Simulation summary

α-quartz SiO2(0001) with 9.7 F per nm², surface Si atom (bonded to 4 O; 3.0 Å below the surface's top heavy atom; one of 7 alike) by HSE06 ΔSCF on r2SCAN+rVV10 geometries (remark: its lab check passed, but had no case like this) -> Si 2p3/2 ionization potential (IP, relative to vacuum, aligned to one experimental line) 109.88 eV, Si 2p3/2 core-level shift with respect to the substrate line 0.12 eV
pristine NiSi(010) in the Pnma setting with b as the smallest lattice parameter, surface Si atom (bonded to 4 Ni and Si, and to C of the adsorbate; level with the adsorbate-free surface's top heavy atom) beside intact adsorbed HCOOH, coverage = 0.89/nm2 by RPBE ΔSCF on r2SCAN+rVV10 geometries (remark: its lab check passed, but had no case like this; the thin slab distorts; the surface is metastable, as it has a lower form) -> Si 2p3/2 binding energy (referenced to the Fermi level, calibrated to one measured line) 99.30 eV, Si 2p3/2 core-level shift with respect to the substrate line -0.37 eV